DFT results

With a calculation of effective masses (r²SCAN on HSE06's structure, without spin-orbit coupling), we obtain for calcite-type AlBO₃ a r2SCAN-calculated average mh* of 1.87 m_e, an electron density-of-states effective mass of 1.59 m_e, a lightest principal electron mass of 1.02 m_e, an electron effective mass in the heaviest direction of 1.08 m_e, a vertical energy gap from the conduction band edge to the next band up of 1.51 eV and a hole density-of-states effective mass of 3.67 m_e.
With HSE06, we obtain for YNiSb in F4̄3m, No. 216 a calculated VBM–CBM gap of 0.5 eV.
Calculations on Pb₂SbTe in R3̄m, No. 166 with r²SCAN, from the optical spectrum yield a plasma frequency of the Drude term of 5.87 eV.
Calculations on LaNb₃Pb in P4/nmm, No. 129 with r2SCAN yield a density of 8.49 g/cm3, an energy relative to competing phases of 149 meV/atom, an atomization energy per atom of 5.38 eV/atom and an electronic density of states at the Fermi level N(EF) of 0.96 per eV per atom.
With derived from HSE06 and from r²SCAN's bands fitted to HSE06's (with spin-orbit coupling), we obtain for Cu₃TaPdTe₄ in P4̄3m, No. 215 (temperature: 300, bands: hse06, carriers: electrons, doping: 19) a calculated band gap including spin-orbit coupling of 1.45 eV.
Calculations on Rb₂GeS₃ in C2/m, No. 12 with rev-vdW-DF2 yield a calculated VBM–CBM gap of 2.1 eV.
Calculations on Rb₂IrTlH₆ in Fm3̄m, No. 225 with G0W0 with spin-orbit coupling yield a calculated VBM–CBM gap of 2.6 eV.
Calculations on pyrite-type RhSe₂ in Pa3̄, No. 205 with r2SCAN yield a density of 7.83 g/cm3, an energy relative to competing phases of 62 meV/atom, an atomization energy per atom of 3.95 eV/atom and an electronic density of states at the Fermi level N(EF) of 0.75 per eV per atom. When RhSe2 (Pa-3) is measured, the density is 8.03 g/cm³ (pyrite, powder, experimental density).
With r²SCAN+rVV10, we obtain for NaCaTaS4 in Pnma a density of 3.41 g/cm3, an energy relative to competing phases of 26 meV/atom and an atomization energy per atom of 4.98 eV/atom.
Calculations on LiCuWSe₄ in I222, No. 23 with r²SCAN+D4 yield a magnetic moment of 0.0 μB per atom.
With r²SCAN+rVV10, we obtain for SrPbI₄ in Pmc2₁, No. 26 (remark: without LO-TO splitting) an ω_max(Γ) of 123 cm^-1.
Calculations on Lu₃AlN in Pm3̄m, No. 221 with r2SCAN yield a ρph(300 K) along the best-conducting direction (r2SCAN) of 24.18 μΩ cm.
With r²SCAN, under hydrostatic pressure, we obtain for β-PbF₂ a bulk modulus K under hydrostatic loading of 77 GPa.
With LDA, we obtain for Ba₂OsH₆ in Fm3̄m, No. 225 an absorption length at 30.4 nm (TDDFT) of 43.1 nm, an absorption length at 58.4 nm (TDDFT) of 8.0 nm, a TD-DFT reflectivity R at λ = 30.4 nm of 0.63 %, a TD-DFT reflectivity R at λ = 58.4 nm of 8.8 % and an attenuation length at λ = 30.4 nm normalized to its value at λ = 58.4 nm of 5.4.
Calculations on ThBeSn in P6₃/mmc, No. 194 with r2SCAN yield a volume of 23 Å³ per atom.
With r2SCAN, we obtain for NaTiSbO₅ in Cc, No. 9 a volume of 13 Å³ per atom.
Calculations on Sb₅Te₄ in C2/m, No. 12 with PBEsol yield a volume of 31 Å³ per atom.
With r²SCAN+D4, we obtain for h-BN in P63/mmc a density of 2.31 g/cm3 and an energy relative to competing phases of -1246 meV/atom. Experiment gives it a density of 2.25 g/cm³ (hexagonal, theoretical).
Calculations on CaMg₂Hg in Cmcm, No. 63 with r2SCAN yield a flat-surface absorptance averaged over the solar spectrum of 29 %, a negative of the ratio of the real to the imaginary part of the permittivity at 350 nm of 1.28, a reflectivity R(λ = 350 nm) of 62 %, a daylight transmittance at a film thickness of 10 nm of 24 %, a ΔR between polarizations at 350 nm of 14 points and a principal plasma energy ratio ħω_p,mid/ħω_p,max of 0.95.
Calculations on InGaTe₅ in I4̄, No. 82 with r²SCAN+rVV10 yield a heat of formation of -0.3 eV/atom.
Calculations on Li₂TeO₃ in Cmc2₁, No. 36 with r²SCAN, of the electrons alone, at long wavelengths yield an optical anisotropy Δn of 0.142 and an index of refraction (n) of 1.796.
Calculations on Si₂P₃ in Imm2, No. 44 with r2SCAN yield a volume of 20 Å³ per atom.
With r2SCAN, we obtain for Sr7CaSi4S16 in P1 (remark: without LO-TO splitting) an ω_max(Γ) of 564 cm^-1.
With PBEsol, Reuss's bound at 300 K, we obtain for Y₅NiPb₃ in P6₃/mcm, No. 193 a Reuss-averaged bulk modulus at 300 K (PBEsol) of 60.7 GPa.
With r2SCAN, we obtain for CaY₃Pd₄ in Im3̄m, No. 229 a flat-surface absorptance averaged over the solar spectrum of 37 %, a negative of the ratio of the real to the imaginary part of the permittivity at 633 nm of 0.99, a reflectivity R(λ = 633 nm) of 66 %, a daylight transmittance at a film thickness of 10 nm of 50 %, a ΔR between polarizations at 633 nm of 0 points and a principal plasma energy ratio ħω_p,mid/ħω_p,max of 1.
With r²SCAN+rVV10, we obtain for Rb₂TeBr₄ in P4/mmm, No. 123 a static relative permittivity of 7.
With r2SCAN, we obtain for Y₂BiTh₂O₆ in I4/mmm, No. 139 a minimum ħω_p over polarizations of 0.01 eV, a flat-surface absorptance averaged over the solar spectrum of 61 % and a daylight transmittance at a film thickness of 200 nm of 55 %.
With r²SCAN+rVV10, we obtain for Ba₃AsN in P6₃/mmc, No. 194 (remark: without LO-TO splitting) an ω_max(Γ) of 473 cm^-1.
Calculations on BaSrSn in P4/nmm, No. 129 with r²SCAN+rVV10 yield an electron density-of-states effective mass of 0.20 m_e, a lightest principal electron mass of 0.10 m_e, an electron effective mass in the heaviest direction of 1.22 m_e, a vertical energy gap from the conduction band edge to the next band up of 0.36 eV, a hole density-of-states effective mass of 0.86 m_e and a hole effective mass in the lightest direction of 0.33 m_e.
With r2SCAN, we obtain for Rh₂FeGe in I4/mmm, No. 139 a charge-current spin polarization Pj (majority spin positive) of 63 %, a minimum directional plasma frequency of 4.33 eV, a maximum plasma frequency over all directions of 6.65 eV, a product of bulk resistivity and electron mean free path of 14.8 10⁻¹⁶ Ω m², a product of bulk resistivity and mean free path along the most favourable axis of 9.2 10⁻¹⁶ Ω m² and a product of bulk resistivity and mean free path along the least favourable axis of 21.4 10⁻¹⁶ Ω m².
Calculations on Ni₂Zn₃ in P4/m, No. 83 with r2SCAN yield a volume of 12 Å³ per atom.
Calculations on RbTaB₂O₆ in Ima2, No. 46 with r2SCAN yield a heat of formation of -2.8 eV/atom.